Calculated properties

1. non-crystalline InGaZnO4 formed by cooling at 3 kelvin per picosecond, In atom (bonded to 5 O; to 6 O without the defect; 2.70 Å from the defect) at an O vacancy (charge +2; the missing O was bonded to 3 In; nearest metals In at 2.3 Å, In at 2.6 Å, In at 2.7 Å, Ga at 2.8 Å and Ga at 3.1 Å): DFT (r2SCAN) (remark: such values missed their lab check, which had only other elements; a learned potential made the glass) nuclear quadrupole interaction constant C_Q(¹¹⁵In) -167 MHz, EFG asymmetry parameter η 0.77